According to r2SCAN, Li5NbSi2O9·H2O in P1 has a formation energy per atom of -2.39 eV/atom.
At the r2SCAN level, ThPtIn in P-62m, no. 189 shows a formation energy per atom of -1.08 eV/atom.
At the r2SCAN level, Ba3CaMoO7 in Cmcm shows a formation energy per atom of -2.92 eV/atom.
At the r2SCAN+rVV10 level, SnRuSe in Pmn2$_{1}$, no. 31 shows a formation energy per atom of -0.35 eV/atom.